DFT results

AgCuIn<sub>4</sub> in Fmmm, Ag<sub>i</sub><sup>0</sup>, 24-atom simulation cell / r²SCAN (remark: doubtful) / density of states within about 0.4 eV of the Fermi level 0.285 states/eV per atom
MnFe<sub>3</sub>Si<sub>4</sub> in R3, Ge<sub>Si</sub> (next to 6 Fe, 1 Mn and 6 Si), 1 in every 16 substituted / HSE / density of states within about 0.4 eV of the Fermi level 0.176 states/eV per atom / spin polarisation near the Fermi level 35.91 % / net spin moment of the cell 35.97 μB / largest spin moment on one atom 3.305 μB
Zr<sub>3</sub>Co<sub>4</sub>Ge<sub>4</sub> in C2/m / r²SCAN / density of states within about 0.4 eV of the Fermi level 0.685 states/eV per atom
Sc<sub>8</sub>P<sub>3</sub>S<sub>4</sub> in C2/m, Va<sub>S</sub><sup>0</sup> (site 3 of 3), 30-atom simulation cell / r²SCAN+rVV10 / density of states within about 0.4 eV of the Fermi level 0.444 states/eV per atom